First-principles data

rhombohedral In$_4$Ga$_3$O$_9$(AsO$_4$) in R$\bar{3}$
functional: G0W0 from r2SCAN
one-shot GW band gap: 3.91 eV

orthorhombic GdAgMg$_{14}$Se$_{16}$ in Fmm2
functional: r2SCAN
mean atomic volume: 21.1 Å3/atom

BaCuSeF in P4/nmm
functional: r2SCAN
ρ$_{calc}$: 6.07 g/cm³
energy above the convex hull of competing phases: -26 meV/atom
crystal binding energy relative to isolated atoms: 4.59 eV per atom

tetragonal BaRu$_2$Sb$_2$ in P4/nmm
functional: r2SCAN+rVV10
theoretical bandgap energy: 0.00 eV

Y4GaN3 in P63/mmc, neutral N vacancy, N-rich
functional: r2SCAN
formation energy E$_f$: 4.26 eV

trigonal Ge$_3$Si$_5$ in P$\bar{3}$m1
functional: r2SCAN+rVV10
net magnetization: 0.00 μB per atom

rhombohedral NaCr$_2$Te$_4$ in R$\bar{3}$m
functional: r2SCAN+rVV10
exfoliation energy (E$_{exf}$): 28.2 meV Å⁻²
exfoliation energy E$_{exf}$ (dispersion term omitted): 11.6 meV Å⁻²

rock-salt ScN in Fm$\bar{3}$m
functional: r2SCAN
ρ$_{calc}$: 4.30 g/cm³
energy above the convex hull of competing phases: -280 meV/atom
crystal binding energy relative to isolated atoms: 6.59 eV per atom
experimental value: density 4.21 g/cm³ (cubic, theoretical (fully dense) density), cohesive energy 6.7 eV per atom (rock-salt)